Crystal	Space group	Case	Functional	Remark	Result
Cu2FeSiTe4	Fmm2	+1.6% biaxial strain in the (001) plane, other dimensions held	PBEsol	-	net spin moment 0.00 Bohr magnetons per atom
hexagonal K1 P1 Zn1	P6₃/mmc	-	PBE+D4	without LO-TO splitting	highest optical phonon frequency at Γ 342 1/cm